Calculated properties

ωB97M-V/SMD//B3LYP-D4 predicts that the first transition state in the aqueous cleavage of the Si-Si bond of SiH(OH)2-SiH3 (a cluster model of silicon) by OH⁻ (3 further explicit waters, etchant at 1 mol/L, associative path; at this point: Si-O forms and H transfer) has a Wiberg bond index of the Si–Si bond to the leaving group of 0.91, a q<sub>IAO</sub>(central Si) of 1.22 e, an IAO partial charge of the leaving silicon atom of 0.30 e and a Wiberg index for the partially formed Si-O bond of 0.16.